DFT results

A Ga atom (bonded to 5 O; 3.72 Å from the defect) at an O vacancy holding two H (charge 0; as two H on metals; the missing O was bonded to 3 Ga; nearest metals Ga at 1.9 Å, Ga at 1.9 Å, Ga at 2.1 Å, Ga at 3.1 Å and Ga at 3.6 Å) in amorphous ternary oxide containing indium and gallium in a mole ratio of 1 to 5 was studied in HSE06 on r2SCAN geometries (remark: such values missed their lab check; a learned potential made the glass; the sign means little, as η is near 1), where its C_Q (e²qQ/h) of ⁷¹Ga equals 9.8 MHz. Within DD-PBE0 on HSE06 geometries, Tc on Hf's site in monoclinic HfO2 in P21/c (charge +1, spin 1, about C1 symmetry, nucleus: Tc with 7 O at 1.93 to 2.15 Å, part of the defect and with the most spin) (remark: transition-metal guests' couplings missed their lab check; the orbital term is left out, and may be large) is found to have a ⁹⁹Tc Fermi contact coupling of -338 MHz and a technetium-99 anisotropic hyperfine coupling b (A∥ = a + 2b) of 39.0 MHz. one Ar atom on free-standing graphene with a four-atom hole (one C and its three neighbours) was studied in HSE06-D3(BJ) on r2SCAN+rVV10 geometries (remark: r2SCAN+rVV10 missed its lab check on the few such cases measured), where its physisorption energy (negative if bound) equals -0.095 eV. a shorted capacitor of monoclinic (P21/c) ZrO2 (001) between Ir(110) electrodes (8 cation planes thick, clamped to the polar phase's lattice, twofold axis a along the polar phase's long axis, fcc Ir strained to fit the film, abrupt single-domain model, planes counted from an interface, mean of both sides) was studied in r2SCAN+rVV10 (remark: not checked against measurements), where its LDOS at EF (cation plane 1) equals 0.0655 per eV per cation, its LDOS at EF (cation plane 2) equals 0.0034 per eV per cation, its LDOS at EF (cation plane 3) equals 0.00019 per eV per cation and its LDOS at EF (cation plane 4) equals 9.3e-06 per eV per cation. Within PBEsol ΔSCF on r2SCAN+rVV10 geometries, a C atom (bonded to 3 H and C) of intact adsorbed EtSH on clean anatase TiO2(101) surface (surface concentration Γ = 0.86 nm⁻²) (remark: not checked against measurements) is found to have a C 1s XPS chemical shift from C bound to 3 H and one C in gas-phase CH3CH2SH of -0.56 eV. Within r2SCAN+rVV10, a rearranged form of hydroxylated tetragonal SrTiO3(001), SrO-ended, with OH that bridge two Sr and lattice OH, after adsorbing 3.3 HF per nm² (1.21 nm² cell) (remark: from a provisional projection) is found to have a ⟨ICOHP⟩ of intact O–Sr back bonds, before modification, surface O sites taking up 1 added H of -1.12 eV and a post-modification mean ICOHP of surviving back bonds to Sr at surface O bonded to 1 added H of -0.73 eV. Within TASK on r2SCAN geometries, hexagonal AlN (P63mc) with Sn substituting for 2.78% of the Al atoms (1.3×10²¹ cm⁻³) (periodic dopants in charge state q = 0, undoped lattice parameters from r2SCAN, w/o SOC) (remark: not checked against measurements; the conduction band edge is ill-defined) is found to have a change in energy on doping of the lowest minority-spin level arising from the splitting of the conduction band edge of -1.123 eV, a minority-spin CB edge spectral weight in the lowest split component of 38 %, a doping-induced energy shift of the second-lowest CBM sublevel, minority spin of 0.380 eV and a minority-spin spectral weight carried by the second-lowest level arising from the splitting of the conduction band minimum (CBM) of 60 %. Within harmonic transition-state theory on rev-vdW-DF2, the CH2NH2* fragmentation step giving CH2* + NH2* on a RuAl(110) slab with an Al/Ru mixed termination (remark: this method missed its lab check on barriers; further bonds break past the saddle) is found to have a log10 kf(200 °C) in s⁻¹ of 4.9, a log10 kf(300 °C) in s⁻¹ of 6.4, a log10 kf(400 °C) in s⁻¹ of 7.4 and a log10 of the reverse rate coefficient in s⁻¹ per surface site at 300 °C, for unit coverages of the reacting species of 3.0.